First-principles data

hybrid DFT (HSE06) predicts that AlCd<sub>2</sub>AgS<sub>4</sub> (space group I-42m) has a highest principal lattice thermal conductivity at room temperature from the Peierls–Boltzmann equation with the HSE06 hybrid functional of 2.87 W/(m K).
hybrid DFT (HSE06) predicts that Ruddlesden-Popper Ba2SnO4 (space group I4/mmm) has a highest principal lattice thermal conductivity at room temperature from the Peierls–Boltzmann equation with the HSE06 hybrid functional of 5.74 W/(m K).
hybrid DFT (HSE06) predicts that CaSb<sub>4</sub>O<sub>9</sub> (space group P2/c) has a highest principal lattice thermal conductivity at room temperature from the Peierls–Boltzmann equation with the HSE06 hybrid functional of 3.06 W/(m K).
hybrid DFT (HSE06) gives ordered Mg<sub>0.8</sub>Hg<sub>0.2</sub>S (space group Cmc2<sub>1</sub>) (temperature: 300) a highest principal lattice thermal conductivity at room temperature from the Peierls–Boltzmann equation with the HSE06 hybrid functional of 6.19 W/(m K), a HSE06-BTE average κ<sub>lat</sub> at room temperature with no isotope scattering of 4.42 W/(m K), a four-phonon scattering fraction for heat-carrying phonons at room temperature (BTE, HSE06) of 14.3 %, a phonon mean-free-path at a normalised accumulated thermal conductivity of 0.5 at room temperature (Peierls–Boltzmann equation, HSE06) of 17.9 nm, a lattice contribution to the a-axis thermal conductivity at room temperature (HSE06 + BTE) of 2.85 W/(m K) and a κ<sub>L</sub> along b at room temperature (BTE, HSE06) of 3.89 W/(m K).
hybrid DFT (HSE06) gives Y<sub>2</sub>O<sub>4</sub> (space group C2/m) a highest principal lattice thermal conductivity at room temperature from the Peierls–Boltzmann equation with the HSE06 hybrid functional of 17.87 W/(m K).
hybrid DFT (HSE06) predicts that Mg2ZnTe3 (space group Cc) (temperature: 300) has a highest principal lattice thermal conductivity at room temperature from the Peierls–Boltzmann equation with the HSE06 hybrid functional of 11.41 W/(m K), a HSE06-BTE average κ<sub>lat</sub> at room temperature with no isotope scattering of 10.99 W/(m K), a four-phonon scattering fraction for heat-carrying phonons at room temperature (BTE, HSE06) of 16.0 %, a phonon mean-free-path at a normalised accumulated thermal conductivity of 0.5 at room temperature (Peierls–Boltzmann equation, HSE06) of 256.7 nm, a lattice contribution to the a-axis thermal conductivity at room temperature (HSE06 + BTE) of 11.02 W/(m K) and a κ<sub>L</sub> along b at room temperature (BTE, HSE06) of 10.19 W/(m K).
hybrid DFT (HSE06) predicts that wolframite-type WMgO<sub>4</sub> has a highest principal lattice thermal conductivity at room temperature from the Peierls–Boltzmann equation with the HSE06 hybrid functional of 9.00 W/(m K).
hybrid DFT (HSE06) predicts that BeZnSi<sub>2</sub>N<sub>4</sub> (space group I-4) (temperature: 300, grain: 1) has a highest principal lattice thermal conductivity at room temperature from the Peierls–Boltzmann equation with the HSE06 hybrid functional of 62.19 W/(m K), a HSE06-BTE average κ<sub>lat</sub> at room temperature with no isotope scattering of 59.17 W/(m K), a four-phonon scattering fraction for heat-carrying phonons at room temperature (BTE, HSE06) of 2.0 %, a phonon mean-free-path at a normalised accumulated thermal conductivity of 0.5 at room temperature (Peierls–Boltzmann equation, HSE06) of 225.6 nm, a lattice contribution to the a-axis thermal conductivity at room temperature (HSE06 + BTE) of 49.44 W/(m K) and a κ<sub>L</sub> along b at room temperature (BTE, HSE06) of 49.44 W/(m K).
HSE06+D3 predicts that InScTe<sub>3</sub> (space group R3m) (temperature: 300) has a highest principal lattice thermal conductivity at room temperature from the Peierls–Boltzmann equation with the HSE06 hybrid functional of 5.36 W/(m K), a HSE06-BTE average κ<sub>lat</sub> at room temperature with no isotope scattering of 4.37 W/(m K), a four-phonon scattering fraction for heat-carrying phonons at room temperature (BTE, HSE06) of 11.4 %, a phonon mean-free-path at a normalised accumulated thermal conductivity of 0.5 at room temperature (Peierls–Boltzmann equation, HSE06) of 37.4 nm, a lattice contribution to the a-axis thermal conductivity at room temperature (HSE06 + BTE) of 5.36 W/(m K) and a κ<sub>L</sub> along b at room temperature (BTE, HSE06) of 5.36 W/(m K).
hybrid DFT (HSE06) gives ZnCd<sub>2</sub>MgSe<sub>4</sub> (space group I-4) (temperature: 300) a highest principal lattice thermal conductivity at room temperature from the Peierls–Boltzmann equation with the HSE06 hybrid functional of 6.27 W/(m K), a HSE06-BTE average κ<sub>lat</sub> at room temperature with no isotope scattering of 6.21 W/(m K), a four-phonon scattering fraction for heat-carrying phonons at room temperature (BTE, HSE06) of 16.0 %, a phonon mean-free-path at a normalised accumulated thermal conductivity of 0.5 at room temperature (Peierls–Boltzmann equation, HSE06) of 152.7 nm, a lattice contribution to the a-axis thermal conductivity at room temperature (HSE06 + BTE) of 6.27 W/(m K) and a κ<sub>L</sub> along b at room temperature (BTE, HSE06) of 6.27 W/(m K).
hybrid DFT (HSE06) gives SnSe<sub>2</sub>O<sub>6</sub> (space group P2<sub>1</sub>/c) (temperature: 300, grain: 50) a highest principal lattice thermal conductivity at room temperature from the Peierls–Boltzmann equation with the HSE06 hybrid functional of 5.24 W/(m K), a HSE06-BTE average κ<sub>lat</sub> at room temperature with no isotope scattering of 4.21 W/(m K), a four-phonon scattering fraction for heat-carrying phonons at room temperature (BTE, HSE06) of 20.7 %, a phonon mean-free-path at a normalised accumulated thermal conductivity of 0.5 at room temperature (Peierls–Boltzmann equation, HSE06) of 33.5 nm, a lattice contribution to the a-axis thermal conductivity at room temperature (HSE06 + BTE) of 5.23 W/(m K) and a κ<sub>L</sub> along b at room temperature (BTE, HSE06) of 3.07 W/(m K).
hybrid DFT (HSE06) predicts that ZnSr<sub>2</sub>O<sub>3</sub> (space group C2/c) has a highest principal lattice thermal conductivity at room temperature from the Peierls–Boltzmann equation with the HSE06 hybrid functional of 2.15 W/(m K).
hybrid DFT (HSE06) gives USr<sub>3</sub>O<sub>6</sub> (space group P2<sub>1</sub>/c) a highest principal lattice thermal conductivity at room temperature from the Peierls–Boltzmann equation with the HSE06 hybrid functional of 1.55 W/(m K).
hybrid DFT (HSE06) predicts that GaAl4Sb5 (space group Imm2) (temperature: 300) has a highest principal lattice thermal conductivity at room temperature from the Peierls–Boltzmann equation with the HSE06 hybrid functional of 44.26 W/(m K), a HSE06-BTE average κ<sub>lat</sub> at room temperature with no isotope scattering of 39.55 W/(m K), a four-phonon scattering fraction for heat-carrying phonons at room temperature (BTE, HSE06) of 16.1 %, a phonon mean-free-path at a normalised accumulated thermal conductivity of 0.5 at room temperature (Peierls–Boltzmann equation, HSE06) of 785.3 nm, a lattice contribution to the a-axis thermal conductivity at room temperature (HSE06 + BTE) of 44.26 W/(m K) and a κ<sub>L</sub> along b at room temperature (BTE, HSE06) of 33.51 W/(m K).
hybrid DFT (HSE06) gives InZnAsSe (space group Pmn2<sub>1</sub>) (temperature: 300) a highest principal lattice thermal conductivity at room temperature from the Peierls–Boltzmann equation with the HSE06 hybrid functional of 10.65 W/(m K), a HSE06-BTE average κ<sub>lat</sub> at room temperature with no isotope scattering of 10.37 W/(m K), a four-phonon scattering fraction for heat-carrying phonons at room temperature (BTE, HSE06) of 11.6 %, a phonon mean-free-path at a normalised accumulated thermal conductivity of 0.5 at room temperature (Peierls–Boltzmann equation, HSE06) of 158.9 nm, a lattice contribution to the a-axis thermal conductivity at room temperature (HSE06 + BTE) of 10.65 W/(m K) and a κ<sub>L</sub> along b at room temperature (BTE, HSE06) of 10.45 W/(m K).
hybrid DFT (HSE06) gives CrSbO4 (space group Cmmm) (temperature: 300) (remark: without scattering by spins) a highest principal lattice thermal conductivity at room temperature from the Peierls–Boltzmann equation with the HSE06 hybrid functional of 79.72 W/(m K), a HSE06-BTE average κ<sub>lat</sub> at room temperature with no isotope scattering of 55.71 W/(m K), a lattice contribution to the a-axis thermal conductivity at room temperature (HSE06 + BTE) of 49.16 W/(m K), a κ<sub>L</sub> along b at room temperature (BTE, HSE06) of 35.78 W/(m K) and a c-axis lattice thermal conductivity at room temperature from the Boltzmann transport equation with HSE06 of 79.72 W/(m K).
HSE06+D3 predicts that ZrSeS (space group P3m1) (temperature: 300) has a highest principal lattice thermal conductivity at room temperature from the Peierls–Boltzmann equation with the HSE06 hybrid functional of 13.78 W/(m K), a HSE06-BTE average κ<sub>lat</sub> at room temperature with no isotope scattering of 10.87 W/(m K), a four-phonon scattering fraction for heat-carrying phonons at room temperature (BTE, HSE06) of 6.0 %, a phonon mean-free-path at a normalised accumulated thermal conductivity of 0.5 at room temperature (Peierls–Boltzmann equation, HSE06) of 58.5 nm, a lattice contribution to the a-axis thermal conductivity at room temperature (HSE06 + BTE) of 13.78 W/(m K) and a κ<sub>L</sub> along b at room temperature (BTE, HSE06) of 13.78 W/(m K).
hybrid DFT (HSE06) predicts that ordered Mg<sub>0.75</sub>Cd<sub>0.25</sub>S (space group P-43m) has a highest principal lattice thermal conductivity at room temperature from the Peierls–Boltzmann equation with the HSE06 hybrid functional of 13.22 W/(m K).
hybrid DFT (HSE06) gives Ag2HgSnTe4 (space group I-4) (temperature: 300) a highest principal lattice thermal conductivity at room temperature from the Peierls–Boltzmann equation with the HSE06 hybrid functional of 1.11 W/(m K), a HSE06-BTE average κ<sub>lat</sub> at room temperature with no isotope scattering of 1.08 W/(m K), a four-phonon scattering fraction for heat-carrying phonons at room temperature (BTE, HSE06) of 28.3 %, a phonon mean-free-path at a normalised accumulated thermal conductivity of 0.5 at room temperature (Peierls–Boltzmann equation, HSE06) of 83.4 nm, a lattice contribution to the a-axis thermal conductivity at room temperature (HSE06 + BTE) of 1.06 W/(m K) and a κ<sub>L</sub> along b at room temperature (BTE, HSE06) of 1.06 W/(m K).
hybrid DFT (HSE06) gives In6WO12 (space group R-3) (temperature: 300) a highest principal lattice thermal conductivity at room temperature from the Peierls–Boltzmann equation with the HSE06 hybrid functional of 3.46 W/(m K), a HSE06-BTE average κ<sub>lat</sub> at room temperature with no isotope scattering of 3.07 W/(m K), a four-phonon scattering fraction for heat-carrying phonons at room temperature (BTE, HSE06) of 6.7 %, a phonon mean-free-path at a normalised accumulated thermal conductivity of 0.5 at room temperature (Peierls–Boltzmann equation, HSE06) of 29.5 nm, a lattice contribution to the a-axis thermal conductivity at room temperature (HSE06 + BTE) of 2.88 W/(m K) and a κ<sub>L</sub> along b at room temperature (BTE, HSE06) of 2.88 W/(m K).
hybrid DFT (HSE06) gives CaNb2O6 (space group Pbcn) (temperature: 300) a highest principal lattice thermal conductivity at room temperature from the Peierls–Boltzmann equation with the HSE06 hybrid functional of 5.58 W/(m K), a HSE06-BTE average κ<sub>lat</sub> at room temperature with no isotope scattering of 3.82 W/(m K), a four-phonon scattering fraction for heat-carrying phonons at room temperature (BTE, HSE06) of 6.7 %, a phonon mean-free-path at a normalised accumulated thermal conductivity of 0.5 at room temperature (Peierls–Boltzmann equation, HSE06) of 18.3 nm, a lattice contribution to the a-axis thermal conductivity at room temperature (HSE06 + BTE) of 2.93 W/(m K) and a κ<sub>L</sub> along b at room temperature (BTE, HSE06) of 2.86 W/(m K).
hybrid DFT (HSE06) predicts that CdMg<sub>2</sub>Se<sub>3</sub> (space group Cmc2<sub>1</sub>) (temperature: 300) has a highest principal lattice thermal conductivity at room temperature from the Peierls–Boltzmann equation with the HSE06 hybrid functional of 7.18 W/(m K), a HSE06-BTE average κ<sub>lat</sub> at room temperature with no isotope scattering of 6.50 W/(m K), a four-phonon scattering fraction for heat-carrying phonons at room temperature (BTE, HSE06) of 14.0 %, a phonon mean-free-path at a normalised accumulated thermal conductivity of 0.5 at room temperature (Peierls–Boltzmann equation, HSE06) of 140.0 nm, a lattice contribution to the a-axis thermal conductivity at room temperature (HSE06 + BTE) of 5.73 W/(m K) and a κ<sub>L</sub> along b at room temperature (BTE, HSE06) of 5.96 W/(m K).
hybrid DFT (HSE06) gives spinel CoCr2O4 (space group Fd-3m) (temperature: 300) (remark: without scattering by spins) a highest principal lattice thermal conductivity at room temperature from the Peierls–Boltzmann equation with the HSE06 hybrid functional of 54.83 W/(m K), a HSE06-BTE average κ<sub>lat</sub> at room temperature with no isotope scattering of 55.27 W/(m K), a lattice contribution to the a-axis thermal conductivity at room temperature (HSE06 + BTE) of 54.83 W/(m K), a κ<sub>L</sub> along b at room temperature (BTE, HSE06) of 54.83 W/(m K) and a c-axis lattice thermal conductivity at room temperature from the Boltzmann transport equation with HSE06 of 54.83 W/(m K).